nickel monoaluminide (NiAl) (Pm-3m), step running parallel to [010] on Al-terminated (100) terraces, single-height unreconstructed steps separated by 14.3 Å terraces on (501), edge termination ranked second in stability by PBEsol at the centre of the chemical potential window, lowest coordination number 6 on Al, surplus of 0.5 Al atoms per period with respect to bulk and terraces | RPBE on rescaled PBEsol geometries (remark: such dipoles came out smaller than the few measured ones) | step-induced dipole moment μ per edge repeat (μ > 0 lowers the work function): -0.091 D
NiSi2, open step along [11-2] on the (111) surface, fluorite structure, unreconstructed, terrace ending in a whole Si-Ni-Si layer, one layer high, from the vicinal (132) surface with terraces 7.6 Å wide, third lowest-energy edge termination in PBEsol at midway chemical potentials, whose least coordinated atom is Ni with 4 neighbours, with 1 fewer Si atom per period than the crystal and its terraces would have | RPBE on rescaled PBEsol geometries (remark: rough, as it depends on the slab's thickness; such dipoles came out smaller than the few measured ones) | step-induced dipole moment μ per edge repeat (μ > 0 lowers the work function): 0.075 D